Simulation summary

- GaPdNiF6 (No. 15): r2SCAN+U elastic constant C11 121 GPa, elastic constant C12 68.5 GPa, elastic constant C13 44.4 GPa, elastic constant C22 106 GPa, elastic constant C23 36.7 GPa, elastic constant C33 52.9 GPa
- VSe3 (No. 11): r2SCAN+rVV10 m_e* at 2° from a 0.37 m₀, effective mass of electrons along the crystallographic b axis 1.2 m₀, conduction-band effective mass at 2° from the normal to the (001) plane 18 m₀